PBEsol run on Sn-doped m-HfO2 (P21/c), 6.25 cat% Sn, epitaxial constraint: polar phase (111), biaxial strain -2%, orientation of lowest energy for this phase, 1 SQS, Hf30Sn2O64 (remark: not checked against measurements; the monoclinic phase is strongly distorted) finished: calculated energy band gap (counting any defect levels) = 4.0 eV
HSE06 on r2SCAN+rVV10 geometries run on anatase TiO2 supercell of 8 formula units with 1 Sc and 1 V substituting for Ti, energetically most favorable arrangement found, stress-free cell (P-42m) (remark: not checked against measurements) finished: calculated energy band gap = 3.3 eV
HSE06 on r2SCAN+rVV10 geometries run on wurtzite-type GaN with indium substituted on 50% of the cation sites, zero stress, single Ga24In24N48 SQS, lowest-energy unconstrained switching path found, 48 f.u. reversed finished: calculated energy band gap (at the transition state) = 1.7 eV
HSE06 on r2SCAN+rVV10 geometries run on AlN (wurtzite), Ge content 6.25% of cation sites, compensating cation vacancies 2.08% of cation sites, zero stress, one Al44Ge3N48 SQS supercell, coherent switching path through the planar layered-hexagonal structure finished: calculated energy band gap (at the transition state) = 4.2 eV
r2SCAN run on wurtzite-type AlN with boron substituted on 8.33% of the cation sites, (0001) film, -1% biaxial strain, one Al44B4N48 SQS (remark: the same calculation in HSE06 missed its lab check) finished: calculated energy band gap (counting any defect levels) = 5.1 eV
PBEsol run on polar orthorhombic (Pca21) HfO2 with La on 12.5% of the cation sites and Mo on 6.25% of the cation sites, stress-free, one quasi-random Hf26La4Mo2O64 cell (remark: not checked against measurements) finished: calculated energy band gap (counting any defect levels) = 1.8 eV
HSE06 on r2SCAN+rVV10 geometries run on an SnS-type monolayer of SnS, at -1% biaxial strain, relaxed from a polar start (remark: not checked against measurements) finished: calculated energy band gap = 2.1 eV
DD-PBE0 on r2SCAN+rVV10 geometries run on perovskite SrTiO3 with 1 Ti replaced by Zr in a supercell of 4 formula units, (001) epi layer, fully strained to SrMoO3, sp. gr. P1 (remark: not checked against measurements; for one orientation of the dopants) finished: calculated energy band gap = 4.0 eV
HSE06 on r2SCAN+rVV10 geometries run on rutile TiO2–ZrO2 with (001) superlattice ordering, alternating 2 and 2 cation layers, stress-free, space group I-4 (remark: not checked against measurements) finished: calculated energy band gap = 4.0 eV
HSE06 on r2SCAN+rVV10 geometries run on wurtzite-type ZnO with strontium substituted on 4.17% of the cation sites, zero stress, one Zn46Sr2O48 SQS supercell, coherent switching path through the planar layered-hexagonal structure finished: calculated energy band gap (at the transition state) = 2.8 eV
HSE06 run on gallium-doped HfO2, monoclinic P21/c polymorph, 18.8% cation-site substitution, 4.69% of O sites vacant as compensation, stress-free, Hf26Ga6O61 SQS supercell, one configuration (remark: not checked against measurements) finished: calculated energy band gap (counting any defect levels) = 5.5 eV
optB86b-vdW run on 1L-BN on polar 1L-Ga2Se3 (α-In2Se3 type), √7×√7 on √3×√3 cells, rotated by 11°, the polar layer strained to fit, the polar layer's dipole away from BN, which lies on its sixfold side (remark: not checked against measurements) finished: calculated energy band gap = 0.9 eV
r2SCAN+rVV10 run on polar orthorhombic (Pca21) Hf0.5Zr0.5O2 with Ga on 6.25% of the cation sites and compensating vacancies on 1.56% of the O sites, epitaxial constraint: polar phase (001), biaxial strain -1%, orientation of lowest energy for this phase, 1 SQS, Hf15Zr15Ga2O63 (remark: not checked against measurements) finished: calculated energy band gap (counting any defect levels) = 4.1 eV
HSE06 on r2SCAN+rVV10 geometries run on Hf-doped rocksalt AlN with Hf on 6.25% of cation sites and charge-compensating cation vacancies on 2.08%, stress-free, Al44Hf3N48 SQS supercell, one configuration (remark: this method missed its lab check) finished: calculated energy band gap (counting any defect levels) = 3.7 eV
HSE06 on r2SCAN+rVV10 geometries run on perovskite SrTiO3 with 4 Y for Sr and 4 Al for Ti in 8 formula units, one quasi-random cell, stress-free, space group P1 (remark: not checked against measurements) finished: calculated energy band gap = 4.2 eV
HSE06 on r2SCAN+rVV10 geometries run on wurtzite Al0.75Sc0.25N with oxygen substituted on 6.25% of anion sites and a compensating cation-vacancy concentration of 2.08% of cation sites, zero stress, single Al35Sc12N45O3 SQS, lowest-energy unconstrained switching path found, 48 f.u. reversed finished: calculated energy band gap (at the transition state) = 4.4 eV